Computed values

According to PBEsol, CdAl2O4 (Pnma) has an effective mass of electrons of 0.31 m_0.

At the PBEsol level, Li4CdN2 (R-3m, no. 166) shows an effective mass of electrons of 0.62 m_0.

According to r²SCAN, RbAgSe (P63/mmc) has an effective mass of electrons of 0.09 m_0.

At the r2SCAN+D3(BJ)-ATM level, RbSr2TaO5 (Immm, no. 71) shows an effective mass of electrons of 1.45 m_0.

According to r²SCAN, ordered Mg0.25Hg0.5Zn0.25Se0.25Te0.75 (Cm, no. 8) has an effective mass of electrons of 0.07 m_0.

At the r2SCAN+D3(BJ)+SOC level, TaNb2Te6H3 (Cm, no. 8) (remark: doubtful) shows an effective mass of electrons of 0.48 m_0.

According to rev-vdW-DF2, PbCdSe2 (R3m, no. 160) (remark: doubtful) has an effective mass of electrons of 0.21 m_0.

According to r²SCAN, BaSrMg2SeS3 (Pmm2) has an effective mass of electrons of 0.48 m_0.

At the rVV10 level, PN2F5 (Immm, no. 71) shows an effective mass of electrons of 1.38 m_0.

According to r²SCAN, Ca3SrTa2O9 (P63/m) has an effective mass of electrons of 1.95 m_0.

At the PBEsol level, Mg2SrS3 (P-3m1, no. 164) shows an effective mass of electrons of 0.45 m_0.

According to r²SCAN, GaAl2As2Sb (Imm2, no. 44) (remark: doubtful) has an effective mass of electrons of 0.36 m_0.

At the LAK level, Cs4TlBr5 (I4) (remark: doubtful) shows an effective mass of electrons of 0.78 m_0.

According to OFR2, ScInPbI6 (P312) has an effective mass of electrons of 2.54 m_0.

According to r²SCAN, RbSr2O6I (R-3, no. 148) has an effective mass of electrons of 0.56 m_0.

According to PBEsol, Ga3Al5Sb8 (R3m) has an effective mass of electrons of 0.04 m_0.

According to MS1, ordered Cd0.75Zn0.25Se (P-4m2, no. 115) has an effective mass of electrons of 0.09 m_0.

At the PBEsol level, CuCdAlS3 (Cm, no. 8) shows an effective mass of electrons of 0.16 m_0.

At the r²SCAN level, BeCdSn2As4 (I-4) shows an effective mass of electrons of 0.05 m_0.

According to r²SCAN, ordered Mg0.4Hg0.2Zn0.4Se (I-4m2, no. 119) has an effective mass of electrons of 0.15 m_0.

At the r²SCAN level, LiCaBO3 (P-1, no. 2) shows an effective mass of electrons of 0.57 m_0.

According to r²SCAN, Zn3AsClI2 (Pm, no. 6) has an effective mass of electrons of 0.21 m_0.

At the BLYP level, ordered Hg0.25Cd0.75S0.5Se0.5 (Pmm2, no. 25) (remark: doubtful: the gap is so narrow that the bands may be inverted) shows an effective mass of electrons of 0.03 m_0.

At the r²SCAN level, K2YCoO4 (Pm) (remark: doubtful) shows an effective mass of electrons of 8.78 m_0.

According to MS0, BaTiTa2O8 (P-3m1, no. 164) has an effective mass of electrons of 1.31 m_0.

At the r2SCAN-L level, Ba6S5Te (C2/m, no. 12) (remark: doubtful) shows an effective mass of electrons of 0.47 m_0.

At the PBEsol level, AgAsO3 (C2/m, no. 12) (remark: doubtful: the gap is so narrow that the bands may be inverted) shows an effective mass of electrons of 0.23 m_0.

At the HSE06 level, ZnSiSe3 (R-3, no. 148) shows an effective mass of electrons of 0.15 m_0.

According to r2SCAN+D3(BJ)-ATM, KRb2Cu3As2 (R-3m) has an effective mass of electrons of 0.44 m_0.

According to r²SCAN, ordered BeZnS0.5Te1.5 (Pmm2, no. 25) has an effective mass of electrons of 0.33 m_0.

At the LDA level, RbLiZn3O4 (Cm) shows an effective mass of electrons of 0.27 m_0.

At the HSE03 level, FrOsF6 (R-3m, no. 166) (remark: doubtful) shows an effective mass of electrons of 6.52 m_0.